* ScCu3 (#166): r2SCAN electrons per atom (filled shells, Sc 3d) 1.9, band centre from the Fermi level (filled shells, Sc 3d) -2.15 eV, electrons per atom (filled shells, Cu 3d) 9.7, band centre from the Fermi level (filled shells, Cu 3d) -3.32 eV